* Li$_{2}$Pt (P6/mmm): r²SCAN ΔE$_{f}$ -0.6 eV atom⁻¹
* AgIn$_{3}$K$_{2}$Se$_{6}$ (C2/c): r²SCAN+rVV10 ΔE$_{f}$ -0.9 eV atom⁻¹
* CsNbS$_{2}$ (P6$_{3}$/mmc): r²SCAN ΔE$_{f}$ -1.3 eV atom⁻¹
* Ge$_{2}$LaOsRu (I-4m2): r²SCAN+rVV10 ΔE$_{f}$ -0.6 eV atom⁻¹
* half-Heusler CdLiP (F-43m): GGA-PBEsol ΔE$_{f}$ -0.5 eV atom⁻¹
* rhenium nitride tetrachloride (I4): rev-vdW-DF2 ΔE$_{f}$ -0.6 eV atom⁻¹
* C$_{3}$Ca$_{3}$CoN$_{3}$ (P6$_{3}$/m): r²SCAN ΔE$_{f}$ -0.7 eV atom⁻¹
* CsInO$_{2}$ (P6$_{3}$/mmc): r²SCAN ΔE$_{f}$ -1.6 eV atom⁻¹